Simulation summary

## VSnTe4 (P2/m), neutral C interstitial, 24-atom cell, from the pure elements
r²SCAN+rVV10 results
remark: doubtful: it includes the strain energy of another functional's geometry
formation energy: 3.05 eV

## SrCaAu4O8 (I-4), neutral O vacancy (site 1 of 2), 28-atom cell, from the pure elements
PBE+D3(BJ) results
remark: doubtful: it includes the strain energy of another functional's geometry
formation energy: 2.04 eV